Computed values

When Zn₂Cd₂S₃Se (Cm, monoclinic) is calculated with r2SCAN+D4 (remark: doubtful: it includes the strain energy of another functional's geometry), the E_f is -0.87 eV atom⁻¹. When Al₆GaN₇ (Imm2, orthorhombic) is calculated with optPBE-vdW, the E_f is -1.43 eV atom⁻¹. We ran WC on Mg₂Ca₆N (Fm-3m, cubic) (remark: doubtful: it includes the strain energy of another functional's geometry) and found that its E_f is -0.35 eV atom⁻¹. We ran PET-MAD-S 1.6 (machine-learned potential) on InLa₃Ge (Fmmm, orthorhombic) and found that its E_f is -0.71 eV atom⁻¹. When In₂Ag₄Au₅ (Pbam, orthorhombic) is calculated with SevenNet-l3i5 (machine-learned potential), the E_f is -0.10 eV atom⁻¹. When Cu₈Ir (I4/mmm, tetragonal) is calculated with DFT-r2SCAN, the E_f is 0.04 eV atom⁻¹. When W₄TaTi (Cmmm, orthorhombic) is calculated with DFT-PBEsol, the E_f is -0.10 eV atom⁻¹. We ran DFT-r2SCAN on Ta₄CN (C2/m, monoclinic) and found that its E_f is -0.84 eV atom⁻¹. When Cd₈Sr₄CaBa₃ (R3m, rhombohedral) is calculated with DFT-HSE06, the E_f is -0.23 eV atom⁻¹. We ran GAM on Sn₃HgSbP (P2₁/m, monoclinic) (remark: doubtful: it includes the strain energy of another functional's geometry) and found that its E_f is 0.26 eV atom⁻¹. We ran TPSS on SnHfCd₂O₆ (P2₁/c, monoclinic) (remark: doubtful: it includes the strain energy of another functional's geometry) and found that its E_f is -2.05 eV atom⁻¹. When NbHfC (Cm, monoclinic) is calculated with DFT-r2SCAN, the E_f is -0.68 eV atom⁻¹. When Ga2SeS (R3m) is calculated with PET-OMAD-S (machine-learned potential) (remark: doubtful: it includes the strain energy of another functional's geometry), the E_f is -0.60 eV atom⁻¹. When MnNi3Te3Se (R3m) is calculated with optB86b-vdW (remark: doubtful: it includes the strain energy of another functional's geometry), the E_f is -0.17 eV atom⁻¹. We ran SOGGA on BiY₄Te₃ (I4/mmm, tetragonal) (remark: doubtful: it includes the strain energy of another functional's geometry) and found that its E_f is -1.26 eV atom⁻¹. When Zr4TaNbSi4 (P4/m) is calculated with MS-B86bl, the E_f is -0.84 eV atom⁻¹.